First-principles data

[PBEsol] Co2PtCu2 (C2/m, No. 12): electronic DOS in a window of about ±0.4 eV centered on the Fermi energy = 0.927 states/eV per atom, DOS spin polarization near E_F = -52.94 %, highest spin magnetic moment among all atomic sites = 1.661 Bohr magnetons
[r2SCAN] Ni2AuCu (P4mm, No. 99), substitutional Pt impurity at the Ni site (12-fold site), 1 in every 16 substituted (remark: doubtful): net μ_spin per cell = 10.45 Bohr magnetons
[optB88-vdW] LuIrSn (P-62m), (10-10) surface, 12.9 Å film (remark: doubtful: it includes the strain energy of another functional's geometry): γ_surf = 1.43 J/m²
[SOGGA] α-boron (R-3m, No. 166), (10-11) surface, d_slab = 4.0 Å: γ_surf = 2.57 J/m²
[v2-sregTM] ordered Zr0.375Ti0.625Si (Pm, No. 6), substitutional Ag impurity at the Ti site (site 5 of 5), 10% Ag substitution: electronic DOS in a window of about ±0.4 eV centered on the Fermi energy = 0.438 states/eV per atom
[r2SCAN+SOC] Zr5P2Se4 (C2/m, No. 12), substitutional Hf impurity at the Zr site (site 1 of 3), 1 in every 15 substituted (remark: doubtful: it includes the strain energy of another functional's geometry): substitution energy = 0.60 eV
[r2SCAN] CsTiO6I (P312, No. 149): CBM effective mass = 0.87 m_0
[TPSS] Sc2NbB6 (P6/mmm): electronic DOS in a window of about ±0.4 eV centered on the Fermi energy = 0.190 states/eV per atom
[r2SCAN+D3(BJ)] Zr4ZnInC2 (P-6m2, No. 187): electronic DOS in a window of about ±0.2 eV centered on the Fermi energy = 0.617 states/eV per atom
[r2SCAN] Ta3V3Si2Ge (P-6, No. 174): calculated band-gap energy = 0.00 eV
[r2SCAN] GaAl6As7 (I-4m2, No. 119), neutral missing As atom (site 1 of 4), 28-atom host supercell, chemical potentials taken from the elemental phases: defect formation enthalpy ΔH_f = 3.76 eV
[PBEsol] CoCrP2 (Pmc21, No. 26), neutral missing Co atom, 32 atoms per supercell: mean outward displacement of first-shell atoms from the defect site = -0.023 Å, maximum host-atom displacement Δr_max = 0.083 Å